PBEsol gives the band of the Si-O stretch of OH bonded to Si (the higher in wavenumber of 2 such; one mode per cell) at the reacting site after the step O-Hf(C5H5)2Cl* + H2O → O-Hf(C5H5)2(OH)* + HCl (earlier: HfCp2Cl2 binds at O-H and loses Cl as HCl) on (101) surface of α-cristobalite SiO2 with 4.9 Q³ silanols/nm² (1.6 nm² cell) (remark: not checked against measurements; another conformer than in r2SCAN+rVV10; the product may have lower forms; rough, from few k-points) an in-plane IR intensity per cell (x + y) of 210 km/mol.